Relaxed structures from a DFT study of these cases:
- a 2-atom Mg cluster on bare GaAs(110)
- a single Mg adatom on bare GaAs(110)
- a 3-atom Mg cluster on bare GaAs(110)
- a 4-atom Mg cluster on bare GaAs(110)
- a 5-atom Mg cluster on bare GaAs(110)
- a 6-atom Mg cluster on bare GaAs(110)

They can include metastable forms and reference structures, such as a clean host or a free molecule. Learned potentials proposed many of the starting structures, and made any amorphous part.

A slab (As30Ga30Mg3), relaxed in r2SCAN+rVV10 with the first 24 atoms held:
63
Lattice="11.9803 0 0 0 11.2952 0 0 0 27" pbc="T T F"
As 1.997 1.584 2
As 5.99 1.584 2
As 9.984 1.584 2
As 1.997 7.231 2
As 5.99 7.231 2
As 9.984 7.231 2
Ga 0 0.396 2.671
Ga 3.993 0.396 2.671
Ga 7.987 0.396 2.671
Ga 0 6.044 2.671
Ga 3.993 6.044 2.671
Ga 7.987 6.044 2.671
Ga 1.997 2.787 4.159
Ga 5.99 2.787 4.159
Ga 9.984 2.787 4.159
As 0 4.21 4.238
As 3.993 4.21 4.238
As 7.987 4.21 4.238
Ga 1.997 8.434 4.159
Ga 5.99 8.434 4.159
Ga 9.984 8.434 4.159
As 0 9.858 4.238
As 3.993 9.858 4.238
As 7.987 9.858 4.238
Ga 4.005 -0.001 6.226
As 2.001 1.417 6.218
As 6.016 1.406 6.216
As 9.993 1.409 6.199
Ga 11.978 5.637 6.247
Ga 3.966 5.683 6.218
Ga 8.023 5.662 6.221
As 6.002 7.046 6.204
As 1.973 7.105 6.246
Ga 0.003 11.279 6.248
As 10.007 7.104 6.256
Ga 8.012 11.247 6.281
Ga 5.974 2.804 8.231
Ga 2.01 2.853 8.205
As 7.994 4.241 8.232
As 3.996 4.287 8.22
Ga 6.125 8.458 8.189
As 4.029 9.774 8.164
Ga 9.962 2.733 8.253
As 11.951 4.216 8.261
Ga 9.908 8.459 8.341
As 11.968 9.894 8.289
As 7.993 9.972 8.337
Ga 1.984 8.418 8.354
Ga 4.022 0.278 9.714
Ga 11.975 6.063 9.842
Ga 11.937 0.444 9.858
Ga 8.016 5.874 10.128
Ga 3.976 5.87 10.189
As 9.836 1.401 10.339
As 2.063 1.53 10.373
As 5.949 1.557 10.399
As 5.994 7.323 10.352
As 1.985 7.247 10.51
As 9.988 7.245 10.499
Ga 7.964 10.806 10.825
Mg 3.983 3.233 11.043
Mg 8.124 3.195 11.024
Mg 6.036 5.218 11.915

A slab (As30Ga30Mg3), relaxed in r2SCAN+rVV10 with the first 24 atoms held:
63
Lattice="11.9803 0 0 0 11.2952 0 0 0 27" pbc="T T F"
As 1.997 1.584 2
As 5.99 1.584 2
As 9.984 1.584 2
As 1.997 7.231 2
As 5.99 7.231 2
As 9.984 7.231 2
Ga 0 0.396 2.671
Ga 3.993 0.396 2.671
Ga 7.987 0.396 2.671
Ga 0 6.044 2.671
Ga 3.993 6.044 2.671
Ga 7.987 6.044 2.671
Ga 1.997 2.787 4.159
Ga 5.99 2.787 4.159
Ga 9.984 2.787 4.159
As 0 4.21 4.238
As 3.993 4.21 4.238
As 7.987 4.21 4.238
Ga 1.997 8.434 4.159
Ga 5.99 8.434 4.159
Ga 9.984 8.434 4.159
As 0 9.858 4.238
As 3.993 9.858 4.238
As 7.987 9.858 4.238
Ga 3.975 0.034 6.216
Ga 8.014 0.034 6.215
As 1.978 1.444 6.245
As 5.995 1.424 6.21
As 10.011 1.445 6.244
Ga 3.971 5.651 6.22
Ga 8.021 5.651 6.221
As 5.996 7.049 6.204
As 1.976 7.062 6.218
As 10.016 7.066 6.222
Ga 0.004 11.275 6.246
Ga 0.004 5.572 6.311
Ga 5.995 2.821 8.216
As 3.948 4.158 8.175
As 8.034 4.17 8.184
Ga 5.989 8.504 8.167
As 3.976 9.92 8.214
As 8.001 9.921 8.214
Ga 1.881 2.785 8.332
Ga 10.105 2.791 8.33
Ga 2.003 8.421 8.263
Ga 9.976 8.42 8.273
As 0.001 9.851 8.266
As 0.005 4.35 8.411
Ga 3.891 5.967 9.719
Ga 8.085 5.976 9.734
Ga 0 0.395 9.855
Ga 3.974 0.234 10.147
Ga 7.998 0.244 10.13
As 5.985 7.104 10.296
As 5.987 1.696 10.366
As 2.002 7.21 10.43
As 9.973 7.224 10.45
As 1.984 1.595 10.499
As 9.992 1.587 10.493
Ga 0.001 5.306 10.953
Mg 3.907 8.873 11.024
Mg 8.064 8.882 11.026
Mg 5.991 10.872 11.899

A slab (As30Ga30Mg3), relaxed in r2SCAN+rVV10 with the first 24 atoms held:
63
Lattice="11.9803 0 0 0 11.2952 0 0 0 27" pbc="T T F"
As 1.997 1.584 2
As 5.99 1.584 2
As 9.984 1.584 2
As 1.997 7.231 2
As 5.99 7.231 2
As 9.984 7.231 2
Ga 0 0.396 2.671
Ga 3.993 0.396 2.671
Ga 7.987 0.396 2.671
Ga 0 6.044 2.671
Ga 3.993 6.044 2.671
Ga 7.987 6.044 2.671
Ga 1.997 2.787 4.159
Ga 5.99 2.787 4.159
Ga 9.984 2.787 4.159
As 0 4.21 4.238
As 3.993 4.21 4.238
As 7.987 4.21 4.238
Ga 1.997 8.434 4.159
Ga 5.99 8.434 4.159
Ga 9.984 8.434 4.159
As 0 9.858 4.238
As 3.993 9.858 4.238
As 7.987 9.858 4.238
Ga 0.003 0.008 6.223
As 2.01 1.42 6.216
As 9.977 1.42 6.216
Ga 0.002 5.643 6.223
Ga 4.005 5.643 6.238
Ga 7.976 5.643 6.237
As 2.007 7.067 6.226
As 5.99 7.095 6.244
As 9.975 7.067 6.226
Ga 4.003 11.287 6.244
Ga 7.983 11.286 6.245
As 5.993 1.442 6.252
As 0.002 4.116 8.159
As 3.969 4.217 8.245
As 8.014 4.214 8.242
Ga 1.949 8.484 8.239
Ga 10.034 8.483 8.237
As 0.001 9.932 8.209
Ga 2.004 2.705 8.317
Ga 9.979 2.706 8.314
Ga 5.993 2.812 8.329
Ga 5.99 8.483 8.298
As 3.978 9.89 8.274
As 8.004 9.888 8.273
Ga 0 5.926 9.688
Ga 4.043 6.049 9.808
Ga 7.937 6.049 9.802
Ga 7.978 0.448 9.857
Ga 3.997 0.452 9.856
As 1.898 1.468 10.416
As 10.076 1.47 10.41
As 1.942 7.172 10.386
As 10.039 7.172 10.384
Ga 11.977 11.047 10.411
As 5.989 1.638 10.511
As 5.991 7.294 10.495
Mg 0 8.674 11.786
Mg 11.971 1.839 12.441
Mg 0.005 10.585 13.932

A slab (As30Ga30Mg3), relaxed in PBEsol with the first 24 atoms held:
63
Lattice="11.9803 0 0 0 11.2952 0 0 0 27" pbc="T T F"
As 1.997 1.584 2
As 5.99 1.584 2
As 9.984 1.584 2
As 1.997 7.231 2
As 5.99 7.231 2
As 9.984 7.231 2
Ga 0 0.396 2.671
Ga 3.993 0.396 2.671
Ga 7.987 0.396 2.671
Ga 0 6.044 2.671
Ga 3.993 6.044 2.671
Ga 7.987 6.044 2.671
Ga 1.997 2.787 4.159
Ga 5.99 2.787 4.159
Ga 9.984 2.787 4.159
As 0 4.21 4.238
As 3.993 4.21 4.238
As 7.987 4.21 4.238
Ga 1.997 8.434 4.159
Ga 5.99 8.434 4.159
Ga 9.984 8.434 4.159
As 0 9.858 4.238
As 3.993 9.858 4.238
As 7.987 9.858 4.238
Ga 3.968 0.037 6.213
Ga 8.011 0.037 6.214
As 5.989 1.426 6.214
Ga 3.968 5.655 6.225
Ga 8.011 5.654 6.225
As 1.971 7.069 6.223
As 5.99 7.061 6.218
As 10.008 7.069 6.223
As 1.971 1.45 6.251
As 10.008 1.45 6.251
Ga -0.001 5.58 6.305
Ga -0.001 11.274 6.251
Ga 5.989 2.812 8.231
As 3.945 4.158 8.183
As 8.034 4.157 8.182
Ga 5.992 8.503 8.204
As 3.975 9.927 8.222
As 8.007 9.929 8.226
Ga 1.874 2.784 8.344
Ga 10.107 2.783 8.345
Ga 2.007 8.415 8.281
Ga 9.973 8.415 8.281
As 0 9.849 8.273
As 0 4.357 8.412
Ga 3.894 5.982 9.724
Ga 8.084 5.98 9.723
Ga 0.001 0.402 9.854
Ga 3.98 0.266 10.126
Ga 8.006 0.262 10.137
As 5.989 7.115 10.336
As 5.992 1.708 10.4
As 9.998 7.197 10.45
As 1.981 1.606 10.523
As 10.003 1.608 10.525
As 1.98 7.199 10.45
Ga 11.979 5.304 10.918
Mg 3.873 8.891 11.01
Mg 8.106 8.888 11.015
Mg 5.989 10.794 11.883

A slab (As30Ga30Mg3), relaxed in rev-vdW-DF2 with the first 24 atoms held:
63
Lattice="11.9803 0 0 0 11.2952 0 0 0 27" pbc="T T F"
As 1.997 1.584 2
As 5.99 1.584 2
As 9.984 1.584 2
As 1.997 7.231 2
As 5.99 7.231 2
As 9.984 7.231 2
Ga 0 0.396 2.671
Ga 3.993 0.396 2.671
Ga 7.987 0.396 2.671
Ga 0 6.044 2.671
Ga 3.993 6.044 2.671
Ga 7.987 6.044 2.671
Ga 1.997 2.787 4.159
Ga 5.99 2.787 4.159
Ga 9.984 2.787 4.159
As 0 4.21 4.238
As 3.993 4.21 4.238
As 7.987 4.21 4.238
Ga 1.997 8.434 4.159
Ga 5.99 8.434 4.159
Ga 9.984 8.434 4.159
As 0 9.858 4.238
As 3.993 9.858 4.238
As 7.987 9.858 4.238
Ga 3.969 0.015 6.263
Ga 8.011 0.015 6.264
As 5.99 1.427 6.253
As 1.973 1.452 6.286
As 10.007 1.453 6.287
Ga 0 5.565 6.349
Ga 3.967 5.648 6.261
Ga 8.012 5.647 6.261
As 1.97 7.079 6.263
As 5.99 7.07 6.256
As 10.01 7.078 6.263
Ga -0.001 11.264 6.287
As 3.943 4.163 8.248
As 8.035 4.162 8.248
Ga 5.989 2.795 8.31
Ga 5.99 8.487 8.287
As 0 9.86 8.348
As 3.975 9.93 8.317
As 8.006 9.929 8.318
Ga 1.866 2.777 8.411
Ga 10.114 2.778 8.413
Ga 2.005 8.402 8.367
Ga 9.977 8.4 8.367
As 0.001 4.378 8.5
Ga 3.881 5.953 9.862
Ga 8.095 5.953 9.861
Ga 0 0.39 9.996
Ga 3.977 0.26 10.262
Ga 8.005 0.26 10.262
As 5.991 1.734 10.53
As 5.988 7.111 10.465
As 1.983 1.635 10.645
As 9.998 1.636 10.646
As 1.965 7.211 10.58
As 10.013 7.21 10.58
Ga 11.979 5.205 11.123
Mg 3.873 8.885 11.193
Mg 8.107 8.885 11.195
Mg 5.992 10.823 12.059

A slab (As30Ga30Mg3), relaxed in PBEsol with the first 24 atoms held:
63
Lattice="11.9803 0 0 0 11.2952 0 0 0 27" pbc="T T F"
As 1.997 1.584 2
As 5.99 1.584 2
As 9.984 1.584 2
As 1.997 7.231 2
As 5.99 7.231 2
As 9.984 7.231 2
Ga 0 0.396 2.671
Ga 3.993 0.396 2.671
Ga 7.987 0.396 2.671
Ga 0 6.044 2.671
Ga 3.993 6.044 2.671
Ga 7.987 6.044 2.671
Ga 1.997 2.787 4.159
Ga 5.99 2.787 4.159
Ga 9.984 2.787 4.159
As 0 4.21 4.238
As 3.993 4.21 4.238
As 7.987 4.21 4.238
Ga 1.997 8.434 4.159
Ga 5.99 8.434 4.159
Ga 9.984 8.434 4.159
As 0 9.858 4.238
As 3.993 9.858 4.238
As 7.987 9.858 4.238
Ga 0 0.012 6.222
As 2.007 1.424 6.221
As 9.972 1.424 6.221
Ga 0 5.646 6.229
Ga 4.005 5.647 6.239
Ga 7.974 5.647 6.239
As 2.006 7.072 6.231
As 5.99 7.102 6.247
As 9.973 7.072 6.231
Ga 4.001 11.289 6.247
Ga 7.978 11.289 6.246
As 5.99 1.449 6.257
As 0 4.106 8.159
As 3.965 4.215 8.246
As 8.016 4.216 8.246
As 0 9.94 8.22
Ga 2.008 2.696 8.331
Ga 9.973 2.697 8.33
Ga 5.99 2.813 8.34
Ga 1.944 8.482 8.252
Ga 5.99 8.485 8.306
Ga 10.036 8.481 8.252
As 3.975 9.893 8.278
As 8.005 9.893 8.278
Ga 0 5.933 9.678
Ga 4.006 0.472 9.843
Ga 7.973 0.473 9.842
Ga 4.054 6.065 9.794
Ga 7.927 6.065 9.795
As 1.897 1.471 10.443
As 10.083 1.47 10.442
As 1.943 7.175 10.4
As 10.038 7.175 10.401
Ga 0 11.065 10.415
As 5.99 1.658 10.534
As 5.99 7.319 10.514
Mg 0.001 8.687 11.75
Mg 11.977 1.851 12.457
Mg 0.004 10.584 13.92

A slab (As30Ga30Mg3), relaxed in rev-vdW-DF2 with the first 24 atoms held:
63
Lattice="11.9803 0 0 0 11.2952 0 0 0 27" pbc="T T F"
As 1.997 1.584 2
As 5.99 1.584 2
As 9.984 1.584 2
As 1.997 7.231 2
As 5.99 7.231 2
As 9.984 7.231 2
Ga 0 0.396 2.671
Ga 3.993 0.396 2.671
Ga 7.987 0.396 2.671
Ga 0 6.044 2.671
Ga 3.993 6.044 2.671
Ga 7.987 6.044 2.671
Ga 1.997 2.787 4.159
Ga 5.99 2.787 4.159
Ga 9.984 2.787 4.159
As 0 4.21 4.238
As 3.993 4.21 4.238
As 7.987 4.21 4.238
Ga 1.997 8.434 4.159
Ga 5.99 8.434 4.159
Ga 9.984 8.434 4.159
As 0 9.858 4.238
As 3.993 9.858 4.238
As 7.987 9.858 4.238
As 2.007 1.428 6.259
As 9.972 1.428 6.259
As 5.989 1.452 6.296
Ga -0.001 5.64 6.262
Ga 4.005 5.639 6.277
Ga 7.974 5.639 6.277
As 2.006 7.084 6.273
As 5.99 7.111 6.291
As 9.974 7.084 6.273
Ga -0.001 11.286 6.267
Ga 4 11.273 6.289
Ga 7.978 11.274 6.288
As 0 4.113 8.222
As 3.961 4.219 8.314
As 8.018 4.22 8.315
Ga 1.935 8.472 8.34
Ga 10.045 8.472 8.341
As 0 9.965 8.322
Ga 2.001 2.678 8.411
Ga 9.979 2.678 8.411
Ga 5.99 2.802 8.417
Ga 5.99 8.47 8.397
As 3.973 9.897 8.361
As 8.007 9.898 8.361
Ga 0 5.898 9.822
Ga 4.054 6.031 9.944
Ga 7.927 6.031 9.945
Ga 3.999 0.45 10.004
Ga 7.981 0.45 10.003
As 1.941 7.176 10.539
As 10.04 7.177 10.54
As 1.889 1.508 10.584
As 10.091 1.507 10.584
Ga 0.001 11.055 10.572
As 5.99 1.68 10.666
As 5.99 7.323 10.656
Mg 0.001 8.688 11.944
Mg 11.979 1.917 12.665
Mg 0.002 10.595 14.124

A slab (As30Ga30Mg4), relaxed in r2SCAN+rVV10 with the first 24 atoms held:
64
Lattice="11.9803 0 0 0 11.2952 0 0 0 27" pbc="T T F"
As 1.997 1.584 2
As 5.99 1.584 2
As 9.984 1.584 2
As 1.997 7.231 2
As 5.99 7.231 2
As 9.984 7.231 2
Ga 0 0.396 2.671
Ga 3.993 0.396 2.671
Ga 7.987 0.396 2.671
Ga 0 6.044 2.671
Ga 3.993 6.044 2.671
Ga 7.987 6.044 2.671
Ga 1.997 2.787 4.159
Ga 5.99 2.787 4.159
Ga 9.984 2.787 4.159
As 0 4.21 4.238
As 3.993 4.21 4.238
As 7.987 4.21 4.238
Ga 1.997 8.434 4.159
Ga 5.99 8.434 4.159
Ga 9.984 8.434 4.159
As 0 9.858 4.238
As 3.993 9.858 4.238
As 7.987 9.858 4.238
Ga 7.986 0.014 6.221
As 2 1.438 6.246
As 5.982 1.417 6.211
As 10 1.417 6.216
Ga 8.017 5.671 6.207
As 5.985 7.039 6.192
As 10.025 7.069 6.214
Ga 0.018 11.289 6.248
Ga 0.031 5.617 6.262
Ga 3.978 5.619 6.251
As 2.004 7.093 6.258
Ga 3.981 11.279 6.261
Ga 5.958 8.49 8.142
As 4.018 4.148 8.246
As 7.997 4.242 8.179
Ga 9.933 8.478 8.212
As 7.956 9.898 8.189
Ga 6.058 2.728 8.283
Ga 9.95 2.748 8.28
As 0.005 4.173 8.284
Ga 2.039 8.525 8.29
As 11.958 9.905 8.289
As 4.006 9.971 8.307
Ga 2.025 2.708 8.377
Ga 0.067 6.042 9.814
Ga 3.898 6.008 9.756
Ga 0.095 0.426 9.92
Ga 8.015 5.604 10.23
As 5.99 7.132 10.246
As 9.949 7.17 10.319
Ga 7.92 11.17 10.301
As 9.893 1.427 10.4
As 6.04 1.5 10.394
As 2.005 7.288 10.479
As 2.073 1.581 10.583
Ga 3.968 11.247 10.556
Mg 7.95 3.112 11.163
Mg 5.666 9.463 11.474
Mg 8.689 8.991 11.778
Mg 7.519 6.486 12.794

A slab (As30Ga30Mg4), relaxed in r2SCAN+rVV10 with the first 24 atoms held:
64
Lattice="11.9803 0 0 0 11.2952 0 0 0 27" pbc="T T F"
As 1.997 1.584 2
As 5.99 1.584 2
As 9.984 1.584 2
As 1.997 7.231 2
As 5.99 7.231 2
As 9.984 7.231 2
Ga 0 0.396 2.671
Ga 3.993 0.396 2.671
Ga 7.987 0.396 2.671
Ga 0 6.044 2.671
Ga 3.993 6.044 2.671
Ga 7.987 6.044 2.671
Ga 1.997 2.787 4.159
Ga 5.99 2.787 4.159
Ga 9.984 2.787 4.159
As 0 4.21 4.238
As 3.993 4.21 4.238
As 7.987 4.21 4.238
Ga 1.997 8.434 4.159
Ga 5.99 8.434 4.159
Ga 9.984 8.434 4.159
As 0 9.858 4.238
As 3.993 9.858 4.238
As 7.987 9.858 4.238
Ga 3.976 0.014 6.202
Ga 8.004 0 6.241
As 1.98 1.441 6.243
As 5.995 1.4 6.177
Ga 3.986 5.641 6.243
Ga 8.013 5.644 6.229
As 6.006 7.047 6.207
As 1.985 7.062 6.217
As 10.004 1.44 6.258
Ga 11.976 5.631 6.259
As 9.997 7.093 6.251
Ga 0.005 11.271 6.271
Ga 5.899 2.779 8.175
As 7.962 4.146 8.192
As 4.001 4.287 8.245
Ga 6.014 8.454 8.208
As 4.009 9.862 8.153
Ga 2.074 2.803 8.308
As 0.005 4.236 8.305
Ga 2.054 8.39 8.277
Ga 9.938 8.544 8.258
As 0.044 9.867 8.325
As 7.954 9.981 8.292
Ga 9.992 2.743 8.374
Ga 7.997 5.936 9.758
Ga 11.947 0.434 9.922
Ga 11.97 6.077 9.905
As 5.963 1.502 10.244
Ga 3.995 11.238 10.179
As 2.096 1.514 10.41
As 2.126 7.088 10.421
As 5.938 7.092 10.361
As 9.884 7.253 10.448
Ga 8.021 0.063 10.452
As 9.959 1.612 10.558
Ga 3.944 5.295 10.55
Mg 3.951 8.836 11.248
Mg 7.701 8.892 11.3
Mg 4.184 2.843 11.737
Mg 5.578 0.076 12.627

A slab (As30Ga30Mg4), relaxed in r2SCAN+rVV10 with the first 24 atoms held:
64
Lattice="11.9803 0 0 0 11.2952 0 0 0 27" pbc="T T F"
As 1.997 1.584 2
As 5.99 1.584 2
As 9.984 1.584 2
As 1.997 7.231 2
As 5.99 7.231 2
As 9.984 7.231 2
Ga 0 0.396 2.671
Ga 3.993 0.396 2.671
Ga 7.987 0.396 2.671
Ga 0 6.044 2.671
Ga 3.993 6.044 2.671
Ga 7.987 6.044 2.671
Ga 1.997 2.787 4.159
Ga 5.99 2.787 4.159
Ga 9.984 2.787 4.159
As 0 4.21 4.238
As 3.993 4.21 4.238
As 7.987 4.21 4.238
Ga 1.997 8.434 4.159
Ga 5.99 8.434 4.159
Ga 9.984 8.434 4.159
As 0 9.858 4.238
As 3.993 9.858 4.238
As 7.987 9.858 4.238
Ga 7.997 0.008 6.24
As 2.005 1.429 6.245
As 5.99 1.424 6.202
As 9.997 1.43 6.244
Ga 3.961 5.655 6.22
Ga 8.023 5.653 6.215
As 5.995 7.039 6.205
As 1.982 7.093 6.242
As 10.017 7.07 6.216
Ga 0.011 11.288 6.25
Ga 0.016 5.607 6.262
Ga 3.991 11.282 6.262
Ga 5.968 2.85 8.196
As 3.944 4.208 8.203
As 8.011 4.189 8.19
Ga 5.995 8.488 8.17
Ga 9.96 8.517 8.197
As 7.975 9.926 8.24
As 11.973 4.141 8.267
Ga 2.032 8.493 8.281
As 0.011 9.894 8.28
As 4.012 9.922 8.285
Ga 2.011 2.679 8.387
Ga 9.961 2.671 8.396
Ga 7.997 5.993 9.739
Ga 0.113 6.008 9.761
Ga 3.898 6.029 9.76
Ga 0 0.41 9.928
As 5.99 1.526 10.173
As 5.977 7.155 10.348
As 10.009 7.16 10.325
Ga 4.008 0.005 10.384
Ga 7.937 11.246 10.364
As 2.048 1.512 10.544
As 2 7.294 10.491
As 9.915 1.486 10.558
Mg 5.817 9.607 11.469
Mg 8.946 9.002 11.903
Mg 6.066 1.125 12.692
Mg 7.729 10.447 14.047

A slab (As30Ga30Mg4), relaxed in r2SCAN+rVV10 with the first 24 atoms held:
64
Lattice="11.9803 0 0 0 11.2952 0 0 0 27" pbc="T T F"
As 1.997 1.584 2
As 5.99 1.584 2
As 9.984 1.584 2
As 1.997 7.231 2
As 5.99 7.231 2
As 9.984 7.231 2
Ga 0 0.396 2.671
Ga 3.993 0.396 2.671
Ga 7.987 0.396 2.671
Ga 0 6.044 2.671
Ga 3.993 6.044 2.671
Ga 7.987 6.044 2.671
Ga 1.997 2.787 4.159
Ga 5.99 2.787 4.159
Ga 9.984 2.787 4.159
As 0 4.21 4.238
As 3.993 4.21 4.238
As 7.987 4.21 4.238
Ga 1.997 8.434 4.159
Ga 5.99 8.434 4.159
Ga 9.984 8.434 4.159
As 0 9.858 4.238
As 3.993 9.858 4.238
As 7.987 9.858 4.238
Ga 7.971 0.017 6.218
As 1.987 1.44 6.247
As 5.967 1.424 6.211
As 9.986 1.419 6.218
Ga 3.963 5.616 6.248
Ga 8.004 5.669 6.21
As 5.968 7.035 6.186
As 10.012 7.066 6.21
Ga 0.007 11.29 6.246
Ga 0.018 5.613 6.263
As 1.99 7.091 6.259
Ga 3.97 11.284 6.258
Ga 5.944 8.493 8.129
As 4.012 4.155 8.246
As 7.99 4.237 8.177
Ga 9.927 8.474 8.207
As 7.949 9.885 8.172
Ga 6.05 2.727 8.292
Ga 9.938 2.748 8.281
As -0.001 4.17 8.287
Ga 2.043 8.526 8.287
As 11.958 9.892 8.279
As 4.006 9.986 8.309
Ga 2.023 2.708 8.379
Ga 0.067 6.047 9.81
Ga 3.889 6.01 9.762
Ga 0.097 0.418 9.904
Ga 8.021 5.612 10.229
As 5.984 7.128 10.228
As 9.949 7.183 10.311
Ga 7.923 11.176 10.271
As 9.9 1.425 10.399
As 6.045 1.504 10.399
As 1.999 7.296 10.48
As 2.069 1.568 10.581
Ga 3.972 11.239 10.563
Mg 7.955 3.113 11.146
Mg 5.71 9.474 11.481
Mg 8.722 9.018 11.783
Mg 7.449 6.562 12.755

A slab (As30Ga30Mg4), relaxed in r2SCAN+rVV10 with the first 24 atoms held:
64
Lattice="11.9803 0 0 0 11.2952 0 0 0 27" pbc="T T F"
As 1.997 1.584 2
As 5.99 1.584 2
As 9.984 1.584 2
As 1.997 7.231 2
As 5.99 7.231 2
As 9.984 7.231 2
Ga 0 0.396 2.671
Ga 3.993 0.396 2.671
Ga 7.987 0.396 2.671
Ga 0 6.044 2.671
Ga 3.993 6.044 2.671
Ga 7.987 6.044 2.671
Ga 1.997 2.787 4.159
Ga 5.99 2.787 4.159
Ga 9.984 2.787 4.159
As 0 4.21 4.238
As 3.993 4.21 4.238
As 7.987 4.21 4.238
Ga 1.997 8.434 4.159
Ga 5.99 8.434 4.159
Ga 9.984 8.434 4.159
As 0 9.858 4.238
As 3.993 9.858 4.238
As 7.987 9.858 4.238
As 2.012 1.415 6.23
As 9.975 1.389 6.198
Ga 0.009 5.663 6.204
Ga 7.975 5.662 6.222
As 2.013 7.085 6.232
As 9.983 7.068 6.218
Ga 0.01 11.28 6.238
Ga 7.977 11.271 6.24
As 5.988 1.431 6.254
Ga 3.997 5.635 6.258
As 5.974 7.097 6.252
Ga 3.999 11.275 6.263
As 11.957 4.235 8.143
Ga 9.967 2.827 8.162
Ga 6.046 2.9 8.242
As 8.024 4.327 8.234
As 8.022 9.768 8.22
Ga 1.929 2.787 8.266
As 3.963 4.232 8.3
Ga 1.939 8.439 8.297
Ga 10.077 8.374 8.299
As 3.988 9.894 8.322
As 11.974 9.926 8.258
Ga 5.984 8.389 8.375
Ga 7.962 0.289 9.755
Ga 3.971 0.443 9.929
Ga 4.075 6.074 9.906
As 10.017 1.478 10.291
Ga 0.037 5.453 10.264
As 1.883 1.569 10.445
As 6.081 1.617 10.442
Ga 7.87 5.563 10.425
As 10.037 7.043 10.419
As 1.916 7.08 10.376
Ga 0.066 11.139 10.487
As 6.046 7.247 10.55
Mg 11.937 8.652 11.243
Mg 8.248 3.139 11.491
Mg 11.891 3.141 11.529
Mg 10.027 5.271 12.584

A slab (As30Ga30Mg4), relaxed in r2SCAN+rVV10 with the first 24 atoms held:
64
Lattice="11.9803 0 0 0 11.2952 0 0 0 27" pbc="T T F"
As 1.997 1.584 2
As 5.99 1.584 2
As 9.984 1.584 2
As 1.997 7.231 2
As 5.99 7.231 2
As 9.984 7.231 2
Ga 0 0.396 2.671
Ga 3.993 0.396 2.671
Ga 7.987 0.396 2.671
Ga 0 6.044 2.671
Ga 3.993 6.044 2.671
Ga 7.987 6.044 2.671
Ga 1.997 2.787 4.159
Ga 5.99 2.787 4.159
Ga 9.984 2.787 4.159
As 0 4.21 4.238
As 3.993 4.21 4.238
As 7.987 4.21 4.238
Ga 1.997 8.434 4.159
Ga 5.99 8.434 4.159
Ga 9.984 8.434 4.159
As 0 9.858 4.238
As 3.993 9.858 4.238
As 7.987 9.858 4.238
As 1.995 1.396 6.203
As 5.986 1.407 6.205
As 9.982 1.428 6.245
Ga 7.998 5.647 6.235
Ga 3.999 5.671 6.211
Ga 11.961 5.662 6.226
As 1.982 7.07 6.22
As 6.008 7.079 6.23
Ga 7.985 11.284 6.243
As 9.979 7.112 6.25
Ga 4 11.259 6.26
Ga 11.972 11.272 6.255
Ga 2.054 2.812 8.187
Ga 5.948 2.786 8.224
As 0.005 4.243 8.237
As 7.965 4.215 8.234
As 4.006 4.278 8.193
As 3.995 9.81 8.225
Ga 9.983 2.825 8.287
Ga 2.038 8.354 8.316
Ga 5.952 8.361 8.342
Ga 9.975 8.502 8.314
As 0.049 9.871 8.287
As 7.942 9.875 8.261
Ga 8.072 0.415 9.831
Ga 11.968 0.459 9.821
Ga 7.938 6.053 9.808
Ga 11.863 6.1 9.84
As 5.933 1.437 10.288
As 2.096 1.58 10.345
Ga 4.039 5.656 10.261
Ga 3.998 11.059 10.308
As 10.004 1.672 10.504
As 2 7.154 10.485
As 5.948 7.191 10.517
As 9.903 7.293 10.472
Mg 1.653 4.351 11.084
Mg 4.482 3.23 11.534
Mg 3.615 0.315 12.794
Mg 1.98 2.794 13.384

A slab (As30Ga30Mg4), relaxed in r2SCAN+rVV10 with the first 24 atoms held:
64
Lattice="11.9803 0 0 0 11.2952 0 0 0 27" pbc="T T F"
As 1.997 1.584 2
As 5.99 1.584 2
As 9.984 1.584 2
As 1.997 7.231 2
As 5.99 7.231 2
As 9.984 7.231 2
Ga 0 0.396 2.671
Ga 3.993 0.396 2.671
Ga 7.987 0.396 2.671
Ga 0 6.044 2.671
Ga 3.993 6.044 2.671
Ga 7.987 6.044 2.671
Ga 1.997 2.787 4.159
Ga 5.99 2.787 4.159
Ga 9.984 2.787 4.159
As 0 4.21 4.238
As 3.993 4.21 4.238
As 7.987 4.21 4.238
Ga 1.997 8.434 4.159
Ga 5.99 8.434 4.159
Ga 9.984 8.434 4.159
As 0 9.858 4.238
As 3.993 9.858 4.238
As 7.987 9.858 4.238
Ga 7.984 0.051 6.176
As 5.951 1.405 6.196
As 10.022 1.4 6.194
Ga 7.985 5.661 6.227
As 5.98 7.075 6.221
As 9.993 7.071 6.212
Ga 0.05 11.265 6.245
Ga 3.948 11.262 6.249
As 1.999 1.456 6.254
Ga 0.01 5.623 6.284
Ga 3.984 5.622 6.282
As 1.997 7.064 6.259
As 7.984 9.915 8.14
Ga 5.958 2.835 8.167
Ga 10.01 2.826 8.166
As 7.988 4.223 8.186
Ga 6.015 8.481 8.238
Ga 9.963 8.5 8.207
As 0.059 9.796 8.235
As 3.943 9.793 8.241
Ga 2 2.857 8.307
As 3.994 4.29 8.344
As 11.976 4.279 8.343
Ga 2 8.222 8.454
Ga 7.985 0.383 9.73
Ga 0.112 0.345 9.758
Ga 3.885 0.346 9.76
Ga 7.989 5.616 10.223
As 9.931 7.203 10.213
As 5.955 1.49 10.342
As 10.018 1.484 10.343
As 6.031 7.187 10.254
Ga 11.925 5.74 10.429
As 1.997 1.621 10.499
Ga 4.034 5.721 10.462
As 1.993 7.105 10.645
Mg 5.952 3.949 11.324
Mg 9.994 3.939 11.309
Mg 6.715 6.622 12.719
Mg 9.61 6.606 12.728
